DFT results

intermetallic Ni3Cu [P-6m2, hexagonal] by r2SCAN → ΔE_f 0.0 eV atom⁻¹